Computed values

| formula | symmetry | theory | remark | excess enthalpy over a mechanical mixture of C2/m Sc5Co and C2/m Sc5Ni [meV/atom] |
|---|---|---|---|---|
| Sc10CoNi | P-1 | OFR2 | doubtful: it includes the strain energy of another functional's geometry | -0.662 |